Simulation summary

DD-RSH-CAM gives interstitial F in GaAl3P4 (P-43m) (an ordered alloy) a distance from the F atom to its nearest neighbour, P (charge +1) of 1.70 Å and a distance from the F atom to its nearest neighbour, Al (charge -1) of 2.06 Å.